Computed values

LaF (#150) was studied in r²SCAN+rVV10, where its density equals 6.21 g/cm³, its energy above competing phases equals 35 meV/atom, its cohesive energy equals 5.56 eV/atom and its states at Fermi level equals 0.39 per eV per atom.

Within r²SCAN, Cu2SiO3 (#19) is found to have a density of 3.68 g/cm³, an energy above competing phases of 149 meV/atom and a cohesive energy of 5.11 eV/atom.

Within r²SCAN, Ti8Ta18Mn (#229) is found to have a density of 12.87 g/cm³, an energy above competing phases of 68 meV/atom, a cohesive energy of 6.76 eV/atom and a states at Fermi level of 1.36 per eV per atom.

GaHfSbO6 (P21212) was studied in r²SCAN+rVV10, where its density equals 7.81 g/cm³, its energy above competing phases equals 25 meV/atom and its cohesive energy equals 5.80 eV/atom.

Within r²SCAN, Al2O3 (#169) is found to have a density of 2.82 g/cm³, an energy above competing phases of 123 meV/atom and a cohesive energy of 6.33 eV/atom. When Al2O3 (phase not stated) is measured, the density is 3.9 g/cm³ (alumina) and the cohesive energy is 3076 kJ/mol (298.15 K, enthalpy of atomisation at 298 K).

InSi (#66) was studied in r²SCAN, where its density equals 5.04 g/cm³, its cohesive energy equals 3.50 eV/atom and its states at Fermi level equals 0.22 per eV per atom.

Within r²SCAN, CsRb2In6 (#139) is found to have a density of 4.37 g/cm³, an energy above competing phases of 53 meV/atom, a cohesive energy of 2.07 eV/atom and a states at Fermi level of 0.08 per eV per atom.

LaFe4Si2 (#140) was studied in r²SCAN, where its density equals 6.62 g/cm³, its energy above competing phases equals 123 meV/atom, its cohesive energy equals 4.83 eV/atom and its states at Fermi level equals 0.60 per eV per atom.